Simulation summary

[ωB97X-D3(BJ)] homogeneous gas reaction in which CoCl2 and AlH(CH3)2 swap ligands to yield CoHCl and Al(CH3)2Cl: Co-Cl distance (reacting bond in the first reactant) = 2.09 Å, Co-Cl Mayer bond order (reacting bond in the first reactant) = 1.13, Hirshfeld charge on the Co in the first reactant = 0.44 e, Al-H distance (reacting bond in the second reactant) = 1.59 Å, Al-H Mayer bond order (reacting bond in the second reactant) = 0.94, Hirshfeld charge on the Al in the second reactant = 0.55 e